Calculated properties

At the HSE06@PBE level, tetragonal YOCl in P4/nmm shows a calculated bandgap of 6.71 eV. At the DFT-r2SCAN level, Ba4CaZr5O15 in Cmmm shows a calculated bandgap of 3.73 eV. According to BLYP, NiAl7 in C2/m (-2.25% biaxial strain in the (001) plane) has a calculated bandgap of 0.00 eV. At the PBE0@PBE level, alpha-lithium oxide (+3.6% biaxial strain in the (001) plane) shows a calculated bandgap of 7.02 eV. In experiments on unstrained Li2O (Fm-3m), the band gap is 8.0 eV (single crystal).